The etch step (*Si)(*SiH)2Si• + HF(g) → (*Si)(*SiH)2SiF + H(g) (the dangling bond taking F from HF) on Si(110) with a monolayer of H (one on each outermost Si atom) (in-plane cell area of 1.25 nm²) was studied in r²SCAN+rVV10 (remark: not checked against measurements), where its energy of reaction for infinitely separated reactants and products equals 0.15 eV.
Within RPBE//rev-vdW-DF2, SiHN(C(CH₃)(NCH₃))(CH₃)* → Me-amd* + SiH* on the Co/Si-terminated CoSi₂(110) surface (Me-amd: N,N'-dimethylacetamidinate) (remark: not checked against measurements) is found to have a reaction energy with each species adsorbed separately of -0.92 eV.